{"compound": "B8CaO16Sr3", "space_group": "#3", "method": "DFT-r2SCAN", "energy of formation [eV/atom]": -2.9}